## Ca + Bi system (two neutral atoms in free space), lowest-energy state found, with respect to the isolated atoms
scalar-relativistic r2SCAN results
remark: not checked against measurements; lacks spin-orbit coupling, which matters here
interaction energy (1.1 Å apart): 138.2 eV
interaction energy (1.2 Å apart): 95.31 eV
interaction energy (1.3 Å apart): 66.13 eV
interaction energy (1.4 Å apart): 45.64 eV
interaction energy (1.5 Å apart): 31.39 eV
interaction energy (1.6 Å apart): 21.61 eV

## niobium (Nb) (Im-3m, No. 229), coherent twin boundary on (112), laterally shifted from the ideal geometry, 3% out-of-plane tension, constant-stress work term included
RPBE on r2SCAN geometries results
remark: not checked against measurements
fault energy: 220 mJ/m²

## TiF<sub>4</sub> adsorbed on the (0001) face of β-Si<sub>3</sub>N<sub>4</sub> carrying 6.0 × 10¹⁴ cm⁻² NH<sub>2</sub> and 6.0 × 10¹⁴ cm⁻² NH, molecular adsorption, coverage 0.67 nm⁻²
r2SCAN+rVV10 results
shortest bond from adsorbate Ti to surface N: 2.13 Å
shortest hydrogen bond (N-H···F, from the surface's H to the acceptor): 2.17 Å
largest change in Ti-F bond length on adsorption: 0.084 Å

## wurtzite GaN (P63mc), In on Ga's site next to a vacancy of N, net spin 1 μB at charge +2 and 0 μB at charge +1
r²SCAN results
remark: one charge would lose its carrier to a band
mass-weighted displacement ΔQ between the charge states (+2/+1): 3.04 amu^½ Å
largest displacement of an atom between the charge states (+2/+1): 0.17 Å

## α-cristobalite SiO<sub>2</sub>(101) with 4.9 Q³ silanols/nm², C atom (in C16H41HfN4; bonded to 3 H and C; 3.0 Å above the adsorbate-free surface's top heavy atom; one of 7 alike) of reacted Hf(NEt2)4 (turned into C16H41HfN4 (with H from the slab, on O)), surface coverage 0.61 nm⁻²
r2SCAN+rVV10 results
remark: other products may be lower
bond length C-H: 1.09 Å
bond length C-C: 1.52 Å

## 180° domain boundary on (10-10) in wurtzite Al<sub>0.833</sub>Mg<sub>0.083</sub>Ti<sub>0.083</sub>N, IDB* zigzag wall, one random alloy configuration, 216-site supercell
PBEsol on r2SCAN+rVV10 geometries results
remark: not checked against measurements
wall energy: 220 mJ/m²

## gas-phase reaction MoF6 + cyclo[NHSiH2NHSiH2] → Mo(NHSiH2NHSiH2F)F5, second reactant: a molecular model of a silazane ring of two Si; surface modeled: silicon nitride
ωB97X-D3(BJ) results
remark: a structure keeps a stray imaginary mode
Si-N distance (reacting bond in the second reactant): 1.73 Å
Si-N Mayer bond order (reacting bond in the second reactant): 1.05
Hirshfeld charge on the Si at the reaction site in the second reactant: 0.42 e

## Si(001)–HfO<sub>2</sub> interface, mean line of the regular Si atoms inside the Si in a stack
HSE06 ΔSCF results
remark: one small model of the interface
core-level Si 2p binding energy (from the valence band maximum of Si, calibrated to one measured line): 99.17 eV

## vacancy of Se beside a vacancy of Se in free-standing monolayer PdSe2 (pentagonal)
HSE results
remark: such sites, shapes and spins missed their lab check
net spin moment (charge +1): 1 μB

## gas-phase electron-impact dissociative ionization e + CoF<sub>2</sub>(NH<sub>2</sub>) → CoF(NH<sub>2</sub>)⁺ + F + 2e
CCSD(T)//ωB97X-D3(BJ) results
remark: not checked against measurements; a ground state's spin is unsure
thermochemical threshold energy at 0 K: 12.87 eV

## perovskite SrTiO3 with 1 Mg for Ti and 1 W for Ti in 4 formula units, lowest arrangement found, stress-free, space group P-1, pseudocubic axes a ≤ b ≤ c
GGA-PBEsol results
remark: the same calculation in PBEsol on the r2SCAN+rVV10 structure missed its lab check
optical permittivity along a: 5.36
optical permittivity along b: 5.36
optical permittivity along c: 5.30

## Ge(111) surface with each topmost Ge atom bonded to one Cl atom, etch step (*Ge)3GeCl + H2O(g) + H2O(g) → (*Ge)3Ge(OH) + HCl(g) + H2O(g) (H2O replacing Cl, with a second H2O as the proton's relay), 1.25 nm² supercell
transition-state theory on HSE06-D3(BJ)//r2SCAN+rVV10 with a CCSD(T) cluster correction results
remark: r2SCAN+rVV10 missed its lab check on barriers; a lower path may exist; the products lie above the transition state
log10 of the rate constant of crossing the barrier in s⁻¹ (from the adsorbed state, 25 °C): -5.7
log10 of the rate constant of crossing the barrier in s⁻¹ (from the adsorbed state, 250 °C): 0.5
log10 of the rate constant of crossing the barrier in s⁻¹ (from the adsorbed state, 600 °C): 3.7

## amorphous InGaZnO<sub>4</sub>, O atom (bonded to 1 In and 3 Zn; 3.18 Å from the defect) at interstitial H (charge +1; as a hydroxyl; nearest metals Ga at 2.5 Å, Zn at 2.5 Å, Zn at 2.7 Å, Ga at 2.8 Å and Ga at 3.0 Å)
LAK on r2SCAN geometries results
remark: such values missed their lab check; a learned potential made the glass; includes a lasting rearrangement of the glass
quadrupole coupling C_Q of ¹⁷O: -1.23 MHz

## bare Au(111), ordered monolayer of the carboxylic acid C5H10O2 (R-COOH → RCOO* + ½ H2, R = butyl), 5.49 molecules per nm², 2 per cell
optB88-vdW on rev-vdW-DF2 geometries results
remark: not checked against measurements; without the herringbone reconstruction
reaction energy per molecule (from the uncoated surface and the gas, negative if favourable): -0.26 eV

## magnesium-doped wurtzite ZnO (66.7% of cation sites), (0001) film, equibiaxial strain -2%, one SQS realization, cell contents Mg<sub>32</sub>Zn<sub>16</sub>O<sub>48</sub>
r²SCAN results
remark: not checked against measurements
electromechanical coupling kt²: 10.5 %

## Al(CH3)2Cl/Ag(111) (clean surface), molecular adsorption, coverage 0.87 nm⁻²
r2SCAN+rVV10 results
net Bader charge on the adsorbate: -0.04 e
work function change on adsorption: 0.10 eV

## gaseous La(NH2), name: amidolanthanum
ωB97M-V//ωB97X-D3(BJ) results
electronic energy of the triplet relative to the singlet: 0.38 eV

## Ru(0001)-(2×2) with 0.25 ML of O in hcp sites, O atom (bonded to C, and to Ru of the surface) of intact adsorbed acetone, surface coverage 0.99 nm⁻²
r2SCAN+rVV10 results
bond length O-C: 1.23 Å
bond length O-Ru (to the surface): 2.11 Å
height above the adsorbate-free surface's top heavy atom: 0.9 Å

## first-order saddle point along the gas-phase silylation pathway from TiF<sub>4</sub> + Si<sub>2</sub>Cl<sub>6</sub> to Ti(SiCl<sub>3</sub>)F<sub>3</sub> + SiCl<sub>3</sub>F, on the singlet potential energy surface
ωB97X-D3(BJ) results
Si-F distance (forming bond): 1.71 Å
Si-F Mayer bond order (forming bond): 0.76

## amorphous sp²-BN, one Ar atom, guest in the most stable position of one cell, its centre 2.79 Å from the nearest atom of the empty glass, nearest guest–host pair Ar–N at 2.97 Å
r2SCAN+rVV10 results
remark: not checked against measurements; the glass is a bond-switching model
solution energy (from the free gas, negative if bound): 0.06 eV
zero-point correction to the solution energy: 0.02 eV

## gaseous FCO, name: fluoroformyl radical
r2SCAN-D4//ωB97X-D3(BJ) results
adiabatic ionization energy: 9.50 eV

## CH<sub>2</sub>CO adsorbed at the (011) face of IrSi with Si termination (axis convention b < a < c)
RPBE//rev-vdW-DF2 results
remark: the same calculation in rev-vdW-DF2 missed its lab check
adsorption energy (negative if bound): -1.24 eV
formation energy (against CH4(g), H2O(g) and H2(g)): 2.71 eV

## reaction Ti(CH3CH(CH3)O)2* + H* → Ti(CH3CH(CH3)O)* + CH3CH(CH3)OH* on Si-terminated C49-TiSi2(021) (axes a < c < b)
RPBE//rev-vdW-DF2 results
remark: the surface itself rearranges; only an estimate, as no saddle converged
activation barrier from the separately adsorbed reactants: 1.11 eV

## polar orthorhombic zirconium dioxide, zirconium-site gold (Au<sub>Zr</sub>), atoms exchanged with reservoirs of the pure elements
r2SCAN with HSE06 band edges results
remark: not checked against measurements
formation energy with Fermi level in mid gap: 11.38 eV
most stable charge with Fermi level in mid gap: -1 e

## layered hexagonal phase of AlN with a lutetium cation fraction of 16.7%, constrained to stay flat, on a wurtzite-phase (0001) template at -1% epitaxial strain, single quasirandom Al<sub>40</sub>Lu<sub>8</sub>N<sub>48</sub> supercell
r2SCAN+rVV10 results
mean Bader charge of Al: 2.52 e
mean Bader charge of Lu: 1.90 e
mean Bader charge of N: -2.41 e

## amorphous InGaZnO_x (In/Ga/Zn molar ratio 1/1/4), Zn atom (neighbours O at 1.91, 1.91, 1.93 and 2.13 Å; nearest metal Zn at 2.71 Å), quenched structure 4, no defects
HSE06 ΔSCF on r2SCAN geometries results
remark: not checked against measurements; a learned potential made the glass
core-level Zn 2p binding-energy shift (relative to its element's mean in the defect-free film): 0.04 eV

## atomistic model 2 of a layer of SiO<sub>2</sub> on top of Si<sub>3</sub>N<sub>4</sub>, N atom (bonded to 1 N at 1.55 Å and 3 Si at 1.80 to 1.91 Å; 1.5 Å from the defect's centre; 6.3 Å into the amorphous Si3N4 from the interface) at an N dangling bond (backed by two Si) (charge +1; 5.3 Å into the amorphous Si3N4 from the interface) in a stack
r2SCAN ΔSCF on HSE06 geometries results
remark: atoms' shifts narrowly missed their lab check; one small model of the interface
core-level N 1s binding-energy shift (relative to the same atom without the defect): 2.92 eV

## Ge substituting for one Si atom at a depth of 2.3 Å in Mo/Si-terminated tetragonal MoSi<sub>2</sub>(110)
rev-vdW-DF2 results
height of Ge above the clean surface's top atoms: -2.23 Å
displacement of Ge from the lattice site: 0.03 Å
distance from Ge to the nearest Mo: 2.55 Å
distance from Ge to the nearest Si: 2.61 Å
Bader charge of Ge: -0.16 e
largest displacement of a host atom: 0.09 Å

## wurtzite ZnO (P63mc), Na on Zn's site, charge -1, no free-carrier scattering, 1e20 defects/cm³
r2SCAN + T-matrix and Boltzmann transport results
remark: this method missed its lab check on dopants that give free carriers; the defect's scattering is probably a little low
lattice thermal conductivity at 300 K (perpendicular to c): 38.7 W/(m K)
lattice thermal conductivity at 300 K (along c): 41.8 W/(m K)

## AlCl3 on 4H-SiC(0001) terminated by one H atom per surface Si atom, coverage 1.02 per nm², intact
ωB97M-V//r2SCAN+rVV10 results
remark: not checked against measurements
adsorption energy (against half a free Al2Cl6 molecule): 0.18 eV

## oxygen-vacancy–nitrogen complex near the interface of an amorphous HfO<sub>2</sub> film on amorphous In<sub>3</sub>GaZn<sub>2</sub>O<sub>8</sub>, at a depth of 0.0 Å in amorphous HfO<sub>2</sub> from interface 2
r²SCAN results
remark: one site in one model; one charge is only metastable; the glass itself may hold the carrier; includes a wider rearrangement of the stack; the same calculation in HSE06 missed its lab check
transition level above valence band of amorphous In3GaZn2O8 (+2/+1): 1.41 eV

## Pd monomer at an A step, the kind with square microfacets, on Pd(111)
RPBE results
remark: the slab's magnetism may be an artefact
energy at the step's foot relative to the terrace: -0.628 eV